DFT results

| compound | symmetry | system | functional | surface energy per unit area [J m-2] |
|---|---|---|---|---|
| CaCN2(11-20) slab | R-3m | terminated by CaCN2 over CaCN2 | r2SCAN | 0.74 |
| PuSn3 | Pm-3m | (110) surface, ending in half a plane of Sn over PuSn | r2SCAN | 0.78 |
| BaTe2(112) slab | I4/mcm | terminated by Te over Ba2Te2 | r2SCAN+rVV10 | 0.49 |
| Y2MnSe4(111) slab | Fd-3m | terminated by a half-occupied layer of Y over Mn | r2SCAN+rVV10 | 0.79 |
| YVO4(001) slab | Cmcm | terminated by a half-occupied layer of Y over O | r2SCAN | 1.01 |
| tetragonal Rb2TeI6 | P4/mnc | (101) surface, ending in I over RbI | r2SCAN+rVV10 | 0.14 |
| MgCd2Se2S | Cmc21 | (110) surface, ending in MgCdSeS over CdSe | r2SCAN+rVV10 | 0.57 |
| delafossite CuGaO2 | R-3m | (11-20) surface, ending in CuGaO2 over CuGaO2 | r2SCAN | 1.20 |
| Ba2RuO2Se2(111) slab | C2/m | terminated by O over Se | r2SCAN | 0.49 |
| Sr2Mn2O5 | Pbam | (110) surface, ending in MnO over Sr | r2SCAN+U | 1.27 |
| CaTiF5 | C2/c | (001) surface, ending in half a plane of CaF over F | r2SCAN+U | 0.77 |
| TaNb5Sb2(001) slab | P-4m2 | terminated by a half-occupied layer of Nb over Nb2Sb | r2SCAN | 2.16 |
| Cs3SbS4·H2O(100) slab | P21/c | terminated by S over Cs | r2SCAN+rVV10 | 0.31 |
| Ba3Ga2Sb4 | C2/m | (100) surface, ending in Sb over Ga | r2SCAN+rVV10 | 0.63 |
| TaW2Mo(101) slab | Immm | terminated by a half-occupied layer of Mo over W | r2SCAN | 3.76 |
| Ca2SiO3(OH)2 | Pbca | (100) surface, ending in H over O, O (out of SiO), Si (out of SiO), Ca, O, OH and O | r2SCAN | 0.75 |
| ZrTe3(101) slab | P21/m | terminated by Te over Zr, Te, Te and Te | r2SCAN+rVV10 | 0.38 |
| Sr3Sn2O7(111) slab | Cmcm | terminated by a half-occupied layer of Sr over O | r2SCAN | 1.17 |
| Sr4Mg3Ag(001) slab | P4/mmm | terminated by a half-occupied layer of Ag over Sr | r2SCAN | 0.58 |
| C8HN4O2Rb | P21/c | (100) surface, ending in OH over RbCN2 | r2SCAN+rVV10 | 0.19 |
| Mg2B2O5(10-1) slab | P-1 | terminated by O over Mg | r2SCAN | 0.84 |
| Y3P2Se | P-3m1 | (10-10) surface, ending in Y (out of YP) over P (out of YP) and YSe | r2SCAN | 1.44 |
| La2(HPO3)3·H2O(100) slab | C2/c | terminated by HO over H | r2SCAN | 0.31 |
| YCuOSe | P4/nmm | (102) surface, ending in CuO over Se | r2SCAN | 0.68 |
| Zr3InN(010) slab | Cmcm | terminated by a half-occupied layer of In over 2 Zr | r2SCAN | 1.76 |
| Co(VO)2(PO4)2(001) slab | P21/c | terminated by O over a half-occupied layer of P and 2 O | r2SCAN+U | 1.60 |
| MgZnSe2(110) slab | Pmc21 | terminated by MgZnSe2 over MgZnSe2 | r2SCAN+rVV10 | 0.53 |
| wurtzite-derived Zn3MoN4(110) slab | - | terminated by Zn over N and Zn | r2SCAN | 1.03 |
| Li4TaO5 | I4/m | (110) surface, ending in Li over O | r2SCAN | 0.45 |
| SbO(SO4) | P-1 | (100) surface, ending in O over S, O, 2 O and O | r2SCAN | 0.35 |
| TiNbC2 | R-3m | (10-11) surface, ending in half a plane of Ti over C | r2SCAN | 3.07 |
| CaGaSn(10-10) slab | P63/mmc | terminated by a half-occupied layer of Ca over GaSn | r2SCAN | 0.95 |